Calculated properties

monoclinic Hf₂O₅H₂ in #11
functional: HSE
formation enthalpy: -2.67 eV atom⁻¹

Mn3TiO6 in R3
functional: GGA-PBE
formation enthalpy: -2.00 eV atom⁻¹

trigonal ZnCdS₂Cl in #164
functional: rev-vdW-DF2
formation enthalpy: -0.69 eV atom⁻¹

triclinic K₃TcO₂C₄N₄ in #2
functional: r²SCAN
formation enthalpy: -0.59 eV atom⁻¹

tetragonal CuRuK₂As₂ in #115
functional: r²SCAN
formation enthalpy: -0.29 eV atom⁻¹

monoclinic Lu₆Sr₂O₁₁ in #6
functional: r²SCAN
formation enthalpy: -3.63 eV atom⁻¹

monoclinic VFe₂O₄ in #8
functional: r²SCAN+U
formation enthalpy: -1.90 eV atom⁻¹

NiMoF6 in R-3
functional: r²SCAN+U
formation enthalpy: -2.58 eV atom⁻¹